Simulation summary

With PBEsol, we obtain for the lanthanum hafnium zirconium germanide La2HfZrGe2 in #12 a volume per atom of 24.2 Å³ per atom.

Calculations on germanium diphosphide in #205 with PBEsol yield a volume per atom of 17.4 Å³ per atom.

Calculations on Ga2AlP2Sb in I-4m2 with TM yield a volume per atom of 22.5 Å³ per atom.

Calculations on the tungsten silicide W3Si4 in #139 with PBEsol yield a volume per atom of 13.7 Å³ per atom.

Calculations on ScAlPAs in #160 (+1% biaxial strain in the (11-20) plane) with r2SCAN+D3(BJ)-ATM yield a volume per atom of 24.4 Å³ per atom.

Calculations on the rubidium sodium arsenide RbNa2As in #225 with HSE06 yield a volume per atom of 26.6 Å³ per atom.

With MS0, we obtain for Ir2PdZn3 intermetallic in #65 a volume per atom of 13.3 Å³ per atom.

With PET-OMAD-S (machine-learned potential), we obtain for Ag4Zn2Si2Se3S5 in #1 (+4.5% uniaxial strain along [100]) a volume per atom of 21.7 Å³ per atom.

With rev-vdW-DF2, we obtain for YZrPSe in R3m a volume per atom of 21.3 Å³ per atom.

Calculations on LiHg2TlSe2O2 in #5 with PBEsol yield a volume per atom of 20.4 Å³ per atom.

With HSE06+D3(BJ), we obtain for Bi2OSeCl2 in #8 a volume per atom of 23.8 Å³ per atom.

Calculations on LiScSSe in #156 with PET-OMat-S (machine-learned potential) yield a volume per atom of 21.3 Å³ per atom.